Computed values

With rVV10, we obtain for crystalline borazine (BNH2) (pressure: 0.5 GPa) a hole mass (harmonic mean over directions) of 5.001 m_e.

Calculations on monoclinic C4Se6 (P21/c) with r2SCAN+D3(BJ) yield a hole mass (harmonic mean over directions) of 1.423 m_e.

Calculations on triclinic RbCsSb2O5 (P1) (lattice fixed to that of CsRbBi2O5) with DFT (r2SCAN) (remark: doubtful) yield a hole mass (harmonic mean over directions) of 3.433 m_e.

Calculations on hexagonal ZnSrOTe (P63mc) with DFT (PBEsol) yield a hole mass (harmonic mean over directions) of 0.305 m_e, a shear modulus (Hill average) of 25.37 GPa, a Young's modulus (Hill average) of 65.33 GPa, an elastic constant C11 of 100.2 GPa and an elastic constant C12 of 47.13 GPa.

Calculations on monoclinic AlLaPbS4 (P21/m) with DFT (PBEsol) (remark: doubtful) yield a hole mass (harmonic mean over directions) of 0.792 m_e.

With PBEsol+D3, we obtain for ilmenite-type ZnSiO3 (R-3) (-1% biaxial strain in the (10-10) plane) (remark: doubtful) a hole mass (harmonic mean over directions) of 1.892 m_e.

Calculations on half-Heusler TiNiPb (F-43m) with SCAN+rVV10 yield a hole mass (harmonic mean over directions) of 0.704 m_e.

Calculations on monoclinic GaKSiS4 (C2) with LMBJ (remark: doubtful) yield a hole mass (harmonic mean over directions) of 3.687 m_e.

With rVV10, we obtain for C2H8N2 (P21/c) (at 2 GPa) (remark: doubtful) a hole mass (harmonic mean over directions) of 1.057 m_e.

With rev-vdW-DF2, we obtain for orthorhombic PtHfO4 (Cmmm) (relaxed from Cmmm) (remark: doubtful) a hole mass (harmonic mean over directions) of 1.671 m_e.

With DFT (r2SCAN), we obtain for triclinic Zn2HgBeTe2Se2 (P1) a hole mass (harmonic mean over directions) of 0.268 m_e.

Calculations on tetragonal MnCaBaO4 (I4mm) with DFT (PBEsol) yield a hole mass (harmonic mean over directions) of 1.679 m_e and a largest spin moment on one atom of 2.366 μB.

With r2SCAN+rVV10, we obtain for monoclinic SnTl2F2Cl4 (C2/m) (+2% biaxial (001) strain at constant perpendicular cell length) a hole mass (harmonic mean over directions) of 0.811 m_e, an energy relative to the unstrained cell of 1.384 meV/atom and a mean in-plane stress, positive in tension of 0.717 GPa.

With r2SCAN+rVV10, we obtain for C3H3BrN2O3 (P21/m) (+1% biaxial strain in the (001) plane, other dimensions held) (remark: doubtful) a hole mass (harmonic mean over directions) of 2.767 m_e.

Calculations on monoclinic AgNaH2S2 (Pm) with SCAN yield a hole mass (harmonic mean over directions) of 0.958 m_e.

With OFR2, we obtain for rhombohedral GaLaO3 (R-3c) a hole mass (harmonic mean over directions) of 1.315 m_e.